We ran r2SCAN on AgGa2Ge [P4/mmm, tetragonal] (remark: doubtful: it relaxed to a cell whose proportions differ from the given one's by over 8%; without LO-TO splitting) and found that its top optical phonon is 139 cm-1. When Ti3Mn2Fe [P4/mmm, tetragonal] (-1.5% biaxial strain parallel to (001)) is calculated with LDA, the density of states within about 0.2 eV of the Fermi level is 0.877 states/eV per atom and the largest spin moment on one atom is 0.000 μB. When SrAg2PbS4 [I-42m] is calculated with PET-OMat-S (machine-learned potential), the energy of formation is -0.60 eV/atom. When brownmillerite-type C2A is calculated with HSEsol, the calculated band gap is 5.19 eV.